Computed values

Task: estimate the LAK on r2SCAN geometries result for an O atom (bonded to 1 In, 1 Ga and 2 Zn; 1.63 Å from the defect) at an O vacancy (charge +2; the missing O was bonded to 1 Ga and 3 Zn; nearest metals Ga at 1.8 Å, Zn at 2.0 Å, Zn at 2.3 Å, Zn at 2.5 Å and Ga at 2.9 Å) in a-InGaZnO (In:Ga:Zn = 1:1:4) (remark: such values missed their lab check; a learned potential made the glass).
Answer: quadrupole coupling C_Q of ¹⁷O 1.58 MHz

Q: What does HSE06 on r2SCAN geometries give for an O atom (bonded to 1 In, 1 Ga and 1 Zn; 3.90 Å from the defect) at an O vacancy holding two H (charge +2; as one H on metal and a hydroxyl; the missing O was bonded to 2 In and 2 Zn; nearest metals In at 2.1 Å, In at 2.1 Å, Zn at 2.2 Å, Zn at 2.5 Å and Ga at 3.4 Å) in amorphous InGaZnO4 (cooled at 3 K/ps) (remark: such values missed their lab check; a learned potential made the glass)?
A: The quadrupole coupling C_Q of ¹⁷O is -3.14 MHz.